Formula	Space group	Method	Remark	Result
LiSmEuS<sub>3</sub>	C2/m	HSE06 hybrid DFT	4f levels left out	calculated E<sub>g</sub> 0.77 eV
Sr<sub>5</sub>Pd<sub>2</sub>Ag	I4/mcm	r2SCAN meta-GGA	-	ε<sub>1</sub> at 633 nm -6.0; dielectric loss factor ε″ at 633 nm wavelength 11
Rh2MnPb	Fm-3m	r2SCAN meta-GGA	-	imaginary dielectric function ε<sub>2</sub> (interband only) at 0.5 eV 28; imaginary dielectric function ε<sub>2</sub> (interband only) at 0.75 eV 24; imaginary dielectric function ε<sub>2</sub> (interband only) at 1 eV 17; imaginary dielectric function ε<sub>2</sub> (interband only) at 1.25 eV 17; imaginary dielectric function ε<sub>2</sub> (interband only) at 1.5 eV 19; imaginary dielectric function ε<sub>2</sub> (interband only) at 2 eV 16
RbHg2Br5	P21/m	r²SCAN+rVV10	-	volume 33.3 Å³/atom
CsGdS<sub>2</sub>	P6<sub>3</sub>/mmc	r²SCAN+rVV10	-	hydrostatic pressure coefficient of the energy gap -39.2 meV/GPa; calculated bandgap volume deformation potential α<sub>V</sub> 1.80 eV; calculated dE_g^dir/d ln V 1.80 eV; slope of ln(magnetic moment) vs. ln(volume) 0.01; inverse volume compressibility 46.0 GPa
RbSnS<sub>3</sub>	P-1	r²SCAN+rVV10 shifted to the HSE06 gap	-	calculated optical absorption onset relative to E<sub>g</sub> 0.26 eV; direct optical absorption onset E<sub>onset</sub> at 10 μm⁻¹ 3.40 eV; direct contribution to the absorption coefficient at 589 nm 0.00 per μm; ideal solar cell efficiency for a 0.5 μm thick absorber with direct absorption only 6.0 %
Ce3CBi	Pm-3m	r2SCAN meta-GGA	-	CIELAB lightness L* 65; redness (a*) 2; b* value -5; CIE 1976 a,b chroma 5
RbAg<sub>2</sub>ReBr<sub>8</sub>	P-1	r²SCAN+rVV10	-	EFG V<sub>zz</sub> (Re) 9.53 ×10²¹ V/m²; asymmetry parameter of the electric field gradient at Re 0.81; Re quadrupolar coupling magnitude 447 MHz; highest Re NQR frequency 122 MHz
Ca<sub>6</sub>Ni<sub>2</sub>Cu	Immm	r2SCAN meta-GGA	-	unscreened Drude plasma energy 2.50 eV; lowest bulk plasmon energy 9.76 eV; plasmonic figure of merit −ε′/ε″ at 633 nm 0.71; solar energy absorption of an opaque layer 36 %; visible light transmittance of a 10 nm film 42 %; width of the hyperbolic region 0.00 eV
MnCuZn<sub>4</sub>	P4/mmm	r2SCAN meta-GGA	-	ρλ along the worst axis 11.5 ×10⁻¹⁶ Ω m²; transport spin polarisation 37 %
TaNb<sub>3</sub>Mo<sub>4</sub>	Pmmm	r2SCAN meta-GGA	-	per-atom electron population of the occupied Ta(5d) states 3.9; occupied Ta 5d band centre relative to E<sub>F</sub> -2.10 eV; per-atom electron population of the occupied Nb(4d) states 4.2; occupied Nb 4d band centre relative to E<sub>F</sub> -2.09 eV; per-atom electron population of the occupied Mo(4d) states 5.3; occupied Mo 4d band centre relative to E<sub>F</sub> -2.00 eV
Ba<sub>6</sub>Bi<sub>3</sub>As	P2<sub>1</sub>/c	HSE06 hybrid DFT	-	calculated E<sub>g</sub> 0.96 eV
Pd<sub>4</sub>Pt<sub>5</sub>Sn<sub>4</sub>	I4/m	r2SCAN meta-GGA	-	ε<sub>1</sub> at 633 nm -3.8; dielectric loss factor ε″ at 633 nm wavelength 19
Sr<sub>2</sub>ZnIn<sub>3</sub>	Cm	r2SCAN meta-GGA	-	ε<sub>1</sub> at 633 nm 2.8; dielectric loss factor ε″ at 633 nm wavelength 29
YSc2O4	Cmcm	HSE06 hybrid DFT	-	calculated E<sub>g</sub> 0.00 eV
Ca<sub>2</sub>CuZn<sub>5</sub>	Cmcm	r2SCAN meta-GGA	-	DOS at the Fermi level 0.44 per eV per atom
Na<sub>2</sub>CdSnS<sub>4</sub>	I-4	r²SCAN+rVV10 shifted to the HSE06 gap	-	direct optical absorption onset E<sub>onset</sub> at 1 μm⁻¹ 3.05 eV; calculated optical absorption onset relative to E<sub>g</sub> 0.08 eV; direct optical absorption onset E<sub>onset</sub> at 10 μm⁻¹ 3.82 eV; direct contribution to the absorption coefficient at 589 nm 0.00 per μm; ideal solar cell efficiency for a 0.5 μm thick absorber with direct absorption only 4.0 %
AmMg<sub>2</sub>FeH<sub>8</sub>	P-3m1	r2SCAN meta-GGA	-	density of states at the Fermi level with spin-orbit coupling 0.13 per eV per atom
GdRh2In	P4/mmm	r2SCAN meta-GGA	-	ratio of absorption cross-section to particle volume for a small sphere suspended in water at wavelengths of 400 to 700 nm 16 μm²/μm³; ratio of absorption cross-section to particle volume for a small sphere suspended in water at wavelengths of 700 to 1350 nm 3.8 μm²/μm³
SrMg2Pd2Sn2	R-3m	r2SCAN meta-GGA	-	CIELAB lightness L* 72; redness (a*) 13; b* value 24; CIE 1976 a,b chroma 27
Ni5Si3	Cmmm	r2SCAN meta-GGA	-	reflectivity (450 nm) 44 %; reflectivity (550 nm) 49 %; reflectivity (633 nm) 51 %; reflectivity (650 nm) 51 %
Cu<sub>3</sub>Ag	P4/nmm	r2SCAN meta-GGA	-	reflectivity (450 nm) 63 %; reflectivity (550 nm) 69 %; reflectivity (633 nm) 77 %; reflectivity (650 nm) 80 %
Zn<sub>2</sub>Mn<sub>2</sub>Nb<sub>2</sub>O<sub>9</sub>	P-3c1	HSE06 hybrid DFT	-	magnitude of the largest Mn magnetic moment within atomic spheres 4.20 Bohr magnetons
Zr<sub>2</sub>CrB<sub>6</sub>	P6/mmm	r2SCAN meta-GGA	-	Zr 4d partial density of states at the Fermi level per eV per Zr atom 0.22; Cr 3d partial density of states at the Fermi level per eV per Cr atom 0.57; B 2p partial density of states at the Fermi level per eV per B atom 0.046
NpP<sub>2</sub>S<sub>7</sub>	Fddd	r²SCAN+rVV10	-	net magnetic moment μ 0.30 μB/atom
V<sub>3</sub>SeCl<sub>7</sub>	Cm	HSE06 hybrid DFT	-	calculated E<sub>g</sub> 2.29 eV
C<sub>12</sub>H<sub>28</sub>Cd<sub>3</sub>N<sub>30</sub>O<sub>2</sub>	C2	r²SCAN+rVV10	-	hole effective mass at 4° from the c axis 11 m_0
Pt<sub>7</sub>InSi<sub>2</sub>	I4/mmm	r2SCAN meta-GGA	-	ratio of absorption cross-section to particle volume for a small sphere suspended in water at wavelengths of 400 to 700 nm 15 μm²/μm³; ratio of absorption cross-section to particle volume for a small sphere suspended in water at wavelengths of 700 to 1350 nm 4.4 μm²/μm³
V<sub>2</sub>WCr<sub>6</sub>	R-3	r2SCAN meta-GGA	-	per-atom electron population of the occupied V(3d) states 3.9; occupied V 3d band centre relative to E<sub>F</sub> -1.38 eV; per-atom electron population of the occupied W(5d) states 5.1; occupied W 5d band centre relative to E<sub>F</sub> -2.33 eV; per-atom electron population of the occupied Cr(3d) states 5.1; occupied Cr 3d band centre relative to E<sub>F</sub> -1.87 eV
Sr<sub>3</sub>Ga<sub>5</sub>	Cmcm	r2SCAN meta-GGA	-	volume 25.2 Å³/atom
TiNbFe<sub>2</sub>	P4/mmm	r2SCAN meta-GGA	-	average interband contribution to Im(ε) in the 800–2500 nm range 31
Rb<sub>2</sub>AgYbCl<sub>6</sub>	Fm-3m	r²SCAN+rVV10	-	average net Bader charge per Rb atom 0.90 e; average net Bader charge per Ag atom 0.70 e; average net Bader charge per Yb atom 1.99 e; average net Bader charge per Cl atom -0.75 e